First-principles data

Task: estimate the PBE0@PBE result for a two-dimensional structure of WMoSe2Te2 (space group #6) (1L nanosheet).
Answer: electron affinity 3.0 eV

Task: estimate the DFT-PBE result for Ti2N2S (space group #36).
Answer: calculated bandgap 1.3 eV

Q: What does DFT-HSE06 give for a (110)-oriented surface of HP3-SiS2 (9.5-Å-thick slab)?
A: The calculated bandgap is 3.5 eV.

Task: estimate the DFT-PBEsol result for a (110)-oriented surface of CoNi3B2 (space group #42) (7.2-Å-thick slab).
Answer: calculated bandgap 0.0 eV

Q: What does DFT-PBE give for an Au-on-Ni substitution (Au(Ni)) in hexagonal MnNiGe (space group #194) (16.7% Au doping)?
A: The unit-cell edge length a is 4.143 Å, the c-axis lattice parameter is 5.363 Å, the average nearest-neighbor distance at the 11-coordinate dopant site is 2.721 Å and the change in average atomic volume is 5.232 %.

Q: What does MACE-MPA-0 (machine-learned potential) give for MoGeSi (space group Pnma)?
A: The heat of formation is -0.2 eV/atom.

Q: What does DFT-r2SCAN give for a neutral vacancy on the Zn sublattice (V(Zn)) (next to 4 S) in Mg3Zn3S5Se (space group #156) (36 atoms per supercell, pure elements as reference)?
A: The ΔEf is 4.7 eV.

Task: estimate the DFT-r2SCAN result for a (11-20) thin film of LiGaTe2 (≈11-Å-thick layer, indices in the ordered crystal's lattice basis).
Answer: calculated bandgap 1.0 eV

Q: What does DFT-PBEsol give for a (100)-oriented surface of Mn2CoNiP2 (space group #31) (3.4-Å-thick slab)?
A: The mean nearest-neighbour distance is 2.258 Å, the film thickness t from the outermost nuclear positions is 2.087 Å and the smallest interatomic separation is 2.211 Å.

Task: estimate the DFT-PBEsol result for C15 CaNi2 (space group Fd-3m).
Answer: unit-cell edge length a 7.071 Å
As measured, it has a = 7.239 Å (MgCu2 type, X-ray diffraction).

Q: What does PET-MAD-S 1.6+D3(BJ) (machine-learned potential) give for the (100) surface of CdZn2S3 (space group I-4m2) (5.9 Å film)?
A: The surface energy σ is 0.7 J/m2.

Task: estimate the DFT-PBEsol result for a P-on-Se substitution (P(Se)) in Bi2O2Se (space group #139) (1-in-5 replacement).
Answer: maximum local spin moment 0.415 Bohr magnetons

Task: estimate the RPBE result for CoNiAl2 (space group P4/mmm).
Answer: electronic density of states near the Fermi level (within about 0.4 eV) 0.550 states/eV per atom

Q: What does r²SCAN+D3(BJ) give for F substituting for O in AlOCl (space group Pmmn) (1 in 8)?
A: The net μ_spin per cell is 1 Bohr magnetons and the maximum local spin moment is 0.124 Bohr magnetons.

Q: What does RPBE give for a two-dimensional structure of WSSe (space group #160) (thickness of 3 layers) (remark: doubtful)?
A: The IP is 3.6 eV.

Task: estimate the PW91 result for a La-on-Zr substitution (La(Zr)) (site 1 of 2) in HfZr3O8 (space group #115) (16.7% La doping) (remark: doubtful: the moment doesn't fit the electron count, so bands are partly filled on this k-mesh).
Answer: net μ_spin per cell 0.749 Bohr magnetons and maximum local spin moment 0.084 Bohr magnetons

Task: estimate the DFT-PBEsol result for InAlPAs (space group #160).
Answer: calculated bandgap 0.6 eV

Q: What does DFT-PBEsol give for the (010) surface of Y2Al2GeSi (space group Amm2) (6.0 Å film)?
A: The surface energy σ is 1.4 J/m2.

Q: What does DFT (LDA) give for α-TiCl3?
A: The magnetic moment is 0.2 Bohr magnetons per atom.

Q: What does optB86b-vdW give for a neutral vacancy on the As sublattice (V(As)) (next to 1 As and 4 Br) in a sheet of As4P3Br3 (30 atoms per supercell, pure elements as reference) (remark: doubtful: it includes the strain energy of another functional's geometry)?
A: The ΔEf is 1.2 eV.

Task: estimate the DFT (LDA) result for a (0001)-oriented surface of Zr3N2 (space group #167) (10.5-Å-thick slab).
Answer: electronic density of states near the Fermi level (within about 0.2 eV) 0.764 states/eV per atom

Q: What does DFT-r2SCAN give for the (11-20) surface of Sn4C3Ge (space group P3m1) (9.4 Å film)?
A: The electron affinity is 4.5 eV.

Q: What does SevenNet-0 (machine-learned potential) give for Li8SeS3O16 (space group #1)?
A: The B0 is 37 GPa.

Task: estimate the DFT-PBE result for a (110)-oriented surface of zinc-blende AlP (space group #216) (7.8-Å-thick slab).
Answer: IP 5.8 eV

Task: estimate the DFT-PBE result for a (110)-oriented surface of TiGeSi (space group #15) (7.6-Å-thick slab).
Answer: electronic density of states near the Fermi level (within about 0.2 eV) 0.628 states/eV per atom

Task: estimate the DFT-PBE result for a neutral vacancy on the S sublattice (V(S)) in cubic ZnIn2S4 (space group #227) (supercell of 28 atoms).
Answer: mean outward relaxation of the nearest neighbours around the defect 0.026 Å and maximum host-atom displacement 1.302 Å

Task: estimate the vdW-DF-cx result for a neutral vacancy on the Ta sublattice (V(Ta)) (site 1 of 3) in Ta3NbTi2C6 (space group #6) (24 atoms per supercell, pure elements as reference) (remark: doubtful: it includes the strain energy of another functional's geometry).
Answer: ΔEf 6.0 eV

Task: estimate the DFT-PBEsol result for InCu3O2 (space group #166) (remark: without LO-TO splitting).
Answer: highest Γ-point phonon frequency 600 cm^-1

Task: estimate the DFT-PBE result for wurtzite ZnTe (space group #186).
Answer: heat of formation -0.5 eV/atom
When ZnTe (F-43m) is measured, the formation enthalpy is -0.609 eV/atom (298 K).

Q: What does PET-MAD-S 1.6+D3(BJ) (machine-learned potential) give for Ga2Se2S (space group #1)?
A: The isotropic shear modulus μ (Hill approximation) is 25.64 GPa, the isotropic Young's modulus in the Voigt–Reuss–Hill (VRH) scheme is 63.29 GPa, the maximum zone-centre vibrational frequency of the computational cell is 327.4 cm^-1 and the mixing energy relative to Ga2Se3 and Ga2S3 in the Cc structure is 8.227 meV per atom.

Q: What does DFT-PBEsol give for a (010)-oriented surface of Sb2Te3 (space group #71) (9.4-Å-thick slab)?
A: The surface energy σ is 0.2 J/m2.

Q: What does DFT-PBEsol give for a (10-10) film of ZnSe (about 14 Å thick, with Te for the outermost Se)?
A: The electron affinity is 3.9 eV.